Simulation summary

We ran DFT (PBE) on a (100)-oriented surface of HfZrAs4 (space group Pmn2_1) (7.3 Å film) and found that its calculated electronic band gap is 0.00 eV. When the (0001) surface of Ir2Ni (space group P-3m1) (19.2 Å film) is calculated with DFT (PBE), the WF is 5.52 eV. We ran DFT (PBEsol) on the (110) surface of L10 MnGa (space group P4/mmm) (11.3 Å film) and found that its calculated electronic band gap is 0.00 eV. When Th2SeS5 (space group Pm) is calculated with r2SCAN+rVV10, the average volume per atom is 26.3 A^3/atom.